1. non-crystalline In–Ga–Zn oxide with [In]:[Ga]:[Zn] = 1:3:6, O atom (bonded to 1 Ga and 3 Zn; 3.90 Å from the defect) at an O vacancy (charge +2; the missing O was bonded to 1 In and 2 Zn; nearest metals In at 2.1 Å, Zn at 2.3 Å, Zn at 3.0 Å, Ga at 3.3 Å and Zn at 3.4 Å): HSE06 on r²SCAN geometries (remark: such values missed their lab check; a learned potential made the glass) quadrupole coupling C_Q of ¹⁷O -3.61 MHz
2. amorphous InGaZnO₄ with a low mass density of 4.75 g cm⁻³, O atom (bonded to 2 In and 2 Zn at 1.90 to 2.20 Å), sample 3, generated by quenching, no defect introduced: HSE06 on r²SCAN geometries (remark: such values missed their lab check; a learned potential made the glass) quadrupole coupling C_Q of ¹⁷O 1.38 MHz
3. amorphous In-Ga-Zn oxide (In:Ga:Zn = 1:2:1), O atom (bonded to 2 In and 2 Zn; 3.17 Å from the defect) at an O vacancy (charge 0; the missing O was bonded to 1 In, 2 Ga and 1 Zn; nearest metals Ga at 1.6 Å, In at 1.6 Å, Zn at 1.9 Å, Ga at 3.2 Å and Ga at 3.2 Å): LAK on r²SCAN geometries (remark: such values missed their lab check; a learned potential made the glass; includes a lasting rearrangement of the glass) quadrupole coupling C_Q of ¹⁷O -2.56 MHz
4. non-crystalline In–Ga–Zn oxide with [In]:[Ga]:[Zn] = 1:1:2, O atom (bonded to 2 In and 2 Zn; 3.92 Å from the defect) at an O vacancy holding one H (charge -1; as H on metal; the missing O was bonded to 2 Ga and 1 Zn; nearest metals In at 1.8 Å, Zn at 2.1 Å, Ga at 2.7 Å, In at 3.0 Å and Ga at 3.1 Å): HSE06 on r²SCAN geometries (remark: such values missed their lab check; a learned potential made the glass; it may ionize in a larger cell; metals trap two of the electrons, and in HSE06 such forms are almost never as stable as charge +1) quadrupole coupling C_Q of ¹⁷O 1.04 MHz
5. non-crystalline In–Ga–Zn oxide with [In]:[Ga]:[Zn] = 2:1:1, O atom (bonded to 2 In and 1 Ga; 3.19 Å from the defect) at an O vacancy (charge +2; the missing O was bonded to 2 In, 1 Ga and 1 Zn; nearest metals Zn at 2.2 Å, Ga at 2.4 Å, In at 2.4 Å, In at 2.6 Å and Zn at 3.5 Å): LAK on r²SCAN geometries (remark: such values missed their lab check; a learned potential made the glass) quadrupole coupling C_Q of ¹⁷O 4.86 MHz
6. glassy Ga₂O₃, O atom (bonded to 4 Ga; to 3 Ga without the defect; 3.32 Å from the defect) at an O vacancy (charge +2; the missing O was bonded to 3 Ga; nearest metals Ga at 2.2 Å, Ga at 2.3 Å, Ga at 2.7 Å, Ga at 3.3 Å and Ga at 3.8 Å): HSE06 on r²SCAN geometries (remark: such values missed their lab check; a learned potential made the glass) quadrupole coupling C_Q of ¹⁷O 1.89 MHz
7. non-crystalline In–Ga–Zn oxide with [In]:[Ga]:[Zn] = 4:1:1, O atom (of a hydroxyl; neighbours In at 2.24 Å (which has 6 O), In at 2.25 Å (6 O), In at 2.46 Å (5 O); H at 0.972 Å; 0.97 Å from the defect) at an O vacancy holding two H (charge +2; as one H on metal and a hydroxyl; the missing O was bonded to 4 In; nearest metals In at 2.1 Å, In at 2.2 Å, In at 2.3 Å, In at 2.7 Å and In at 3.6 Å): LAK on r²SCAN geometries (remark: such values missed their lab check; a learned potential made the glass; includes a lasting rearrangement of the glass) quadrupole coupling C_Q of ¹⁷O -6.43 MHz, field-gradient asymmetry η 0.38
8. non-crystalline In–Ga–Zn oxide with [In]:[Ga]:[Zn] = 1:3:2, O atom (bonded to 3 In and 1 Ga; 3.72 Å from the defect) at an O vacancy holding one H (charge -1; as H on metal; the missing O was bonded to 1 In and 3 Ga; nearest metals Ga at 1.8 Å, Ga at 2.2 Å, In at 2.2 Å, Ga at 2.4 Å and Ga at 3.0 Å): LAK on r²SCAN geometries (remark: such values missed their lab check; a learned potential made the glass; metals trap two of the electrons, and in HSE06 such forms are almost never as stable as charge +1; includes a lasting rearrangement of the glass) quadrupole coupling C_Q of ¹⁷O -2.56 MHz